amorphous InGaZnO4, O atom (bonded to 2 In and 2 Ga; 3.26 Å from the defect) at interstitial H (charge -1; as a hydroxyl; nearest metals Ga at 2.3 Å, In at 2.8 Å, In at 2.9 Å, In at 3.2 Å and In at 3.3 Å) | HSE06 on r2SCAN geometries (remark: such values missed their lab check; a learned potential made the glass; it may ionize in a larger cell; metals trap two of the electrons, and in HSE06 such forms are almost never as stable as charge +1) | ¹⁷O C_Q 2.57 MHz